Calculated properties

r²SCAN on HSE06 geometries run on cubic Y2O3, complex of Hf on the Y site and a vacancy on the Y sublattice, charge -1, spin 1/2, on the Y site with 6 O at a mean 2.28 Å and the Y site with 6 O at a mean 2.28 Å, about C1 symmetry, nucleus: Hf with 6 O at 1.98 to 2.27 Å, part of the defect, 5.67 Å from the atom with the most spin (remark: this charge is never the stable one; the isotropic part lacks core polarization) finished: isotropic ¹⁷⁷Hf hyperfine coupling a = -0.05 MHz, axial ¹⁷⁷Hf hyperfine coupling b (A∥ = a + 2b) = 0.03 MHz
RPBE//r²SCAN+rVV10 run on Ru(10-10) with 1.1 Cl per nm² on its terrace, etch step *RuCl + *Cl → RuCl2(g) (the Ru is an adatom, and takes Cl from the terrace), 0.92 nm² cell (remark: not checked against measurements; its electronic state is in doubt; r2SCAN+rVV10's magnetism here may be an artefact; the open-shell product is less sure; the saddle may be that of another motion) finished: overall barrier (largest rise from any state to a later one, desorption included) = 4.67 eV